{"formula": "low-temperature Ni3Sn2", "xc": "r2SCAN", "K0 [GPa]": 147}
{"formula": "Ru3GaGe2", "sg": "P-3m1, trigonal", "xc": "r2SCAN", "K0 [GPa]": 232}
{"formula": "Lu6UO12", "sg": "R-3, rhombohedral", "xc": "r2SCAN", "K0 [GPa]": 155}
{"formula": "Sc3Au", "sg": "Cmcm, orthorhombic", "xc": "PBEsol", "K0 [GPa]": 73}
{"formula": "Sc3ReO", "sg": "Cmcm, orthorhombic", "xc": "r2SCAN", "K0 [GPa]": 130}
{"formula": "SrRh4Si3", "sg": "P21/m, monoclinic", "xc": "r2SCAN", "K0 [GPa]": 153}
{"formula": "Be4Te3S", "sg": "P-4m2", "xc": "r2SCAN+rVV10", "K0 [GPa]": 68}
{"formula": "Zr3O3N2", "sg": "Cmcm, orthorhombic", "xc": "r2SCAN+rVV10", "K0 [GPa]": 187}